First-principles data

At the DFT-r2SCAN level, Sr3NiPt5 intermetallic (Imma, orthorhombic) shows a formation energy of -0.82 eV/atom.

According to DFT-r2SCAN, Sr2Sc2Se5 (Cmc21) has a formation energy of -2.10 eV/atom.

At the DFT-r2SCAN level, La2MnCd2P4 (lanthanum manganese cadmium phosphide) (P21/m, monoclinic) shows a formation energy of -0.98 eV/atom.

According to r²SCAN+rVV10, lithium tetraiodogallate (LiGaI4) (P21/c, monoclinic) has a formation energy of -0.84 eV/atom.

According to r²SCAN+U, Ni3InIO8 (R-3m) has a formation energy of -0.92 eV/atom.

According to r²SCAN+rVV10, Y2Sc2ZrP3 (P21/m) has a formation energy of -1.31 eV/atom.

According to DFT-r2SCAN, Co3Ni intermetallic (Pm-3m, cubic) has a formation energy of -0.01 eV/atom.

At the r²SCAN+rVV10 level, Hf3Te5 (hafnium telluride) (P-1, triclinic) shows a formation energy of -0.94 eV/atom.

At the r²SCAN+rVV10 level, RhVS4 (P21/c) shows a formation energy of -0.72 eV/atom.

At the DFT-r2SCAN level, NiGe4 (nickel germanide) (R-3m, rhombohedral) shows a formation energy of -0.01 eV/atom.

At the DFT-r2SCAN level, scandium fluoride (ScF3) (Pnna, orthorhombic) shows a formation energy of -4.17 eV/atom. When ScF3 (Pm-3m) is measured, the formation enthalpy is -1629.2 kJ/mol (298 K).

According to DFT-r2SCAN, FeAgAl2 intermetallic (P4/mmm, tetragonal) has a formation energy of -0.19 eV/atom.

At the DFT-r2SCAN level, Th5CdAlAs3 (thorium cadmium aluminum arsenide) (Amm2, orthorhombic) shows a formation energy of -0.99 eV/atom.

At the r²SCAN+rVV10 level, Mn3ZrS5 (Pmmm) shows a formation energy of -1.10 eV/atom.

At the r²SCAN+rVV10 level, TbInZrS5 (terbium indium zirconium sulfide) (Pnma, orthorhombic) shows a formation energy of -1.63 eV/atom.

According to r²SCAN+rVV10, vanadium monotelluride (VTe) (R-3m, rhombohedral) has a formation energy of -0.50 eV/atom.